Computed values

formula  space group  case  theory  remark  result
glassy SiO2 of low density  -  reaction Si-O + HF → Si-F + H-O of one molecule with one Si-O bond, at one 1.61 Å bond picked as typical, with the attacked Si bonded to 4 O, and the leaving O to 2 Si at an angle of 146° to the bond  PBE0-D3(BJ) on r2SCAN+rVV10 geometries  not checked against measurements; the glass is a bond-switching model  pre-reactive complex energy relative to the separated reactants (free molecule and empty glass) -0.32 eV
the gas-phase protolysis Al(CH3)2Cl + CH3OH → Al(CH3O)(CH3)Cl + CH4  -  -  PW6B95-D3(BJ)//ωB97X-D3(BJ)  -  H(products) − H(reactants) at 298 K -141.8 kJ/mol
4H-SiC  -  F_C–V_Si center, 4H polytype, charge +1, spin 1, on the hexagonal site of Si and the quasi-cubic site of C, about Cs symmetry, nucleus: Si with 4 C at 1.83 to 1.90 Å, 1.83 Å from the atom with the most spin, mean of 2 alike, the lower in isotropic coupling's size of 2 such  DD-PBE0 on HSE06 geometries  -  ∫(ρ↑ − ρ↓) dV over the atom's Voronoi cell 0.012 electrons
electron-impact ion-pair formation from gas-phase Nb(SiH3)Cl4 producing NbCl4⁻ and SiH3⁺  -  -  ωB97M-V//ωB97X-D3(BJ)  not checked against measurements; far from the other functionals  thermodynamic threshold (T = 0 K) 6.65 eV
PdAl  P2_13, cubic  off-center substitutional O at the Pd site  DFT-PBEsol  not checked against measurements  defect formation energy relative to the lowest-energy O site at the Pd-rich limit where a native defect becomes spontaneous 0.70 eV; defect formation energy relative to the lowest-energy O site at the Al-rich limit where a native defect becomes spontaneous 0.00 eV; ΔEf relative to the most stable O site (midpoint chemical potentials) 0.00 eV
amorphous In-Zn-O with In:Zn = 5:1  -  O atom (bonded to 3 In; 3.32 Å from the defect) at interstitial H (charge -1; as a hydroxyl; nearest metals In at 2.7 Å, In at 2.8 Å, In at 2.8 Å, In at 2.8 Å and In at 2.9 Å)  DFT-r2SCAN  not checked against measurements; a learned potential made the glass; metals trap two of the electrons, and in HSE06 such forms are almost never as stable as charge +1; includes a lasting rearrangement of the glass; without the cell's charged background, about 0.2 eV higher per unit of positive charge; with the core hole its sign may differ  initial-state O 1s core-level binding energy shift relative to the O average in the defect-free film -0.33 eV; initial-state contribution to the O 1s binding energy shift, referenced to the same atom with no defect present 0.22 eV
adlayer of NiCp on Ni-terminated δ-Ni2Si(100) (axes b < a < c)  -  1.57 nm² cell  rev-vdW-DF2  -  WF at 0.6 per nm² 4.58 eV; mean net charge per adsorbate from Bader analysis, coverage 0.6 per nm² -0.29 e; WF at 1.3 per nm² 4.32 eV; mean net charge per adsorbate from Bader analysis, coverage 1.3 per nm² -0.33 e; WF at 2.5 per nm² 4.00 eV; mean net charge per adsorbate from Bader analysis, coverage 2.5 per nm² -0.25 e
As substituting for Se in free-standing monolayer 2H-MoSe2  -  -  DFT-HSE06  such values missed their lab check  (−/0) charge transition level above the VBM 0.54 eV; (−/0) charge transition level below the CBM 1.44 eV; (0/-1) charge transition level relative to the vacuum level -5.19 eV
CHCCCH2CHC* → CHCCCHCHC* + H* on Rh(211)  -  -  optB88-vdW//rev-vdW-DF2  not checked against measurements  reaction energy for separately adsorbed reactants and products -0.05 eV
gaseous BH2(OiPr)  -  name: isopropoxyborane  ωB97X-D3(BJ)  -  q_Hirshfeld(B) 0.18 e; Hirshfeld charge per terminal H on the central B atom -0.07 e; net Hirshfeld charge on the OiPr ligand -0.04 e
amorphous In-Ga-O with In:Ga = 1:1  -  In atom (neighbours O at 2.03, 2.08, 2.09, 2.20 and 2.30 Å; nearest metal Ga at 3.22 Å; 5.12 Å from the defect) at an O vacancy (charge +1; the missing O was bonded to 3 Ga; nearest metals Ga at 1.8 Å, Ga at 2.0 Å, Ga at 2.5 Å, In at 3.4 Å and Ga at 3.9 Å)  DFT-r2SCAN  not checked against measurements; a learned potential made the glass; it may ionize in a larger cell; this method's Ga and In couplings were 30 to 70% too small in two measured radicals; the isotropic part lacks core polarization; this form is never the stable one in HSE06  isotropic hyperfine interaction with the indium-115 nucleus 278 MHz; smallest-magnitude eigenvalue of the In-115 hyperfine matrix 274 MHz; ¹¹⁵In HFCC (intermediate-magnitude principal component) 275 MHz; A_max(¹¹⁵In) (hyperfine principal value of largest magnitude) 285 MHz
3-atom Au cluster on bare β-Mo2N(001)  -  unreacted with the surface  RPBE  the same calculation in r2SCAN+rVV10 missed its lab check; the program warned about an electronic state; the flat form isn't level  energy of the heaped or upright form less the flat-lying form 1.95 eV
ZrO2:Ca (Pca2₁, 3.12% cation-site substitution, 1.56% of O sites vacant for charge balance)  -  (111) film at +2% biaxial strain, one quasi-random Zr31CaO63 cell, uniform polarization reversal with oxygen crossing the cation planes, through Pbcm  DFT-PBEsol  the same calculation in r2SCAN+rVV10 missed its lab check; real films switch at far lower fields  intrinsic coercive field for forward switching, from the steepest slope of the energy path 16.2 MV/cm; intrinsic coercive field for backward switching, from the steepest slope of the energy path 15.1 MV/cm
wurtzite Al0.75Sc0.25N with Ga on 16.7% of the cation sites  -  (0001) film at -2% biaxial strain, one quasi-random Al28Sc12Ga8N48 cell, single domain  DFT-PBEsol  the same calculation in r2SCAN+rVV10 missed its lab check  out-of-plane d33,f of a substrate-clamped film 5.14 pm/V
the gas-phase dissociative ionization e⁻ + SiCl2(NEt2) → SiCl(NEt2)⁺ + Cl + 2 e⁻  -  -  ωB97M-V//ωB97X-D3(BJ)  not checked against measurements  thermodynamic threshold (T = 0 K) 10.99 eV
SrAg5  P6/mmm, hexagonal  -  r2SCAN + SOC + Boltzmann transport  the same calculation in r2SCAN missed its lab check  phonon-limited electrical resistivity along a at 373 K 13.3 micro-ohm cm; phonon-limited electrical resistivity along c at 373 K 6.01 micro-ohm cm; phonon-limited electrical resistivity at 373 K, averaged over directions 9.46 micro-ohm cm